Calculated properties

Formula & Space group & Case & Functional & Surface energy [J/m²] & lab value \\
\hline
body-centered cubic Ta (111) & - & slab thickness = 9.6 Å & DFT-LDA & 3.07 & Ta (bcc, Im-3m): mean surface energy 2.9 J/m² (best value, extrapolated to 0 K) \\
rhombohedral Ca$_{2}$F$_{3}$Cl (11$\bar{2}$0) & R3m, no. 160 & slab thickness = 5.9 Å & DFT (PBE) & 0.50 & - \\